DFT results

Ga2AgCuCa (space group I-4m2) by DFT (r2SCAN) -> CIELAB lightness 86, CIELAB a* -2, CIE 1976 b* coordinate 11, C* (CIELAB color) 11
In3Zn2Sc3 (space group P-62m) by DFT (r2SCAN) -> unscreened plasma energy of the conduction electrons 3.60 eV, smallest eigenvalue of the unscreened plasma frequency tensor 3.27 eV, lowest plasmon energy 13.08 eV, localised surface plasmon Q factor (−ε_1/ε_2) for 633 nm light 0.07, fraction of incident sunlight absorbed by an opaque specimen 43 %, visible light transmittance of a 10 nm film 26 %
Al3Pd (space group P2_1/m) by DFT (r2SCAN) -> compression modulus 113 GPa
SnZn2Rh4Fe (space group P4/mmm) by DFT (r2SCAN) -> absorptive part of the interband relative permittivity at 3 eV 16, absorptive part of the interband relative permittivity at 5 eV 6.7
WNi2ZnO6 (space group R3) by r2SCAN+U -> magnetization M 0.00 μB per atom
GaPt4La2As3 (space group P-4m2) by DFT (r2SCAN) -> plasma frequency 4.07 eV, √⟨v_F²⟩ 5.93 ×10⁵ m/s, product of electrical resistivity ρ and carrier mean free path λ 18.2 ×10⁻¹⁶ Ω m², ħω_p,min 3.39 eV, maximum plasma frequency 4.37 eV, ρλ product along the best axis 15.8 ×10⁻¹⁶ Ω m²
AgC3O5N5 (space group P2_1/c) by DFT (r2SCAN) -> shear modulus 6.7 GPa, modulus of elasticity in tension 16.9 GPa, Poisson's ratio ν 0.27, crystal density 2.73 g/cm³, B 8.2 GPa, universal anisotropy index A^U 4.1
NiP2O7 (space group P2_1) by r2SCAN+U -> energy above the ground-state hull 193 meV per atom, crystal density 3.41 g/cm³
Ir4VTa3 (space group P2/m) by DFT (r2SCAN) -> ε′(633 nm) 12, absorptive part ε_2 of the complex permittivity for 633 nm light 21
MnPO4 (space group Pnma) by hybrid DFT (HSE06) -> computed lowest direct bandgap 2.98 eV
Al12IrY4 (space group Im-3m) by DFT (r2SCAN) -> absorptive part of the interband relative permittivity at 3 eV 15, absorptive part of the interband relative permittivity at 5 eV 9.5
SiAt4O12 (space group P-1) by DFT (r2SCAN) -> Si–O nearest-neighbor distance 1.79 Å, At–O nearest-neighbor distance 1.91 Å
SnZr7 (space group Fm-3m) by DFT (r2SCAN) -> electronic DOS at the Fermi energy 1.29 per eV per atom
ZnNi2AsO6 (space group P1) by r2SCAN+U -> energy separation to the next valence band of the same spin 0.31 eV
NpAlBa2Te5 (space group Cmc2_1), 237Np Mössbauer spectrum by r2SCAN+rVV10 -> Np IS vs. NpAl2 24 mm/s
AlCuAg2 (space group P4mm) by DFT (r2SCAN) -> plasma frequency 7.56 eV, √⟨v_F²⟩ 11.8 ×10⁵ m/s, product of electrical resistivity ρ and carrier mean free path λ 10.4 ×10⁻¹⁶ Ω m², ħω_p,min 7.07 eV, maximum plasma frequency 7.80 eV, ρλ product along the best axis 9.85 ×10⁻¹⁶ Ω m²
Cr3NiAg2Se8 (space group R-3m) by DFT (r2SCAN) -> compression modulus 74 GPa
YIr3Cu2 (space group P6/mmm) by DFT (r2SCAN) -> mean Bader effective charge Q_B of Y 1.91 e, mean Bader effective charge Q_B of Ir -0.68 e, mean Bader effective charge Q_B of Cu 0.07 e
AgHfB (space group P-3m1) by DFT (r2SCAN) -> bandwidth of hyperbolic dispersion 0.00 eV, average interband ε₂ between 800 and 2500 nm 57
monoclinic scandium(III) oxide by GW (G0W0 from r2SCAN) -> computed energy band gap 5.90 eV [measured: Sc2O3 (cubic, Ia-3): band gap = 6.0 eV]
RhNi2Si2 (space group C2/m) by DFT (r2SCAN) -> zz component of the Rh electric-field-gradient tensor in its principal axis system 4.41 ×10²¹ V/m², η_Q(Rh) 0.46
BaCa2LaAu (space group P4/mmm) by DFT (r2SCAN) -> mean Bader effective charge Q_B of Ba 0.63 e, mean Bader effective charge Q_B of Ca 1.13 e, mean Bader effective charge Q_B of La 0.07 e, mean Bader effective charge Q_B of Au -2.95 e
BiZr5 (space group Cmmm) by DFT (r2SCAN) -> optical reflectivity R at 450 nm 55 %, optical reflectivity R at 550 nm 54 %, optical reflectivity R at 633 nm 51 %, optical reflectivity R at 650 nm 52 %
Nb4MnTe8 (space group P6_3/mmc) by r2SCAN+rVV10 -> maximum spin moment within an atomic sphere 4.15 Bohr magnetons, average spin splitting in the highest 1 eV of occupied states 0.014 eV, avg. spin splitting (CBM to CBM + 1 eV) 0.018 eV, highest degree of spin polarisation of an electric current 0.0 %, energy of the lowest competing magnetic order relative to the lowest altermagnetic order 1.8 meV per magnetic atom
InAuSe2 (space group P-1) by r2SCAN+rVV10 -> in-plane conduction-band effective mass 0.32 m_0, electron density-of-states effective mass 0.44 m_0, conduction-band effective DOS at room temperature 7.3e+18 cm^-3, CB1–CB2 separation 0.49 eV, effective mass of holes 0.99 m_0, effective hole mass in the layer plane 0.81 m_0
Pa2ScRb3Te6 (space group C2/m) by r2SCAN+rVV10 -> electronic DOS at the Fermi energy 0.57 per eV per atom
BiTi3N (space group Cmcm) by DFT (r2SCAN) -> mean Bader effective charge Q_B of Ti 1.09 e, mean Bader effective charge Q_B of Bi -1.26 e, mean Bader effective charge Q_B of N -2.01 e
CuNi3FeLa (space group P-6m2) by DFT (r2SCAN) -> elastic constant C11 193 GPa, elastic constant C12 82.4 GPa, elastic constant C13 93.9 GPa, elastic constant C33 262 GPa, elastic constant C44 55.4 GPa
Mg2Ir3Al9 (space group Cmcm) by DFT (r2SCAN) -> ΔH_f -0.61 eV atom⁻¹
Tl3LiNa2I6 (space group C2/m) by r2SCAN+rVV10 -> zz component of the Na electric-field-gradient tensor in its principal axis system 0.116 ×10²¹ V/m², η_Q(Na) 0.46, size of the Na NMR quadrupolar coupling C_Q 0.292 MHz, frequency of the uppermost Na NQR line 0.151 MHz, zz component of the Li electric-field-gradient tensor in its principal axis system 0.016 ×10²¹ V/m², η_Q(Li) 0.22
AlMn3V2 (space group P4/mmm) by DFT (r2SCAN) -> computed energy band gap 0.00 eV
Al2Ni9Fe (space group P4/mmm) by DFT (r2SCAN) -> fractional change in magnetic moment per fractional change in volume 0.66, B 204 GPa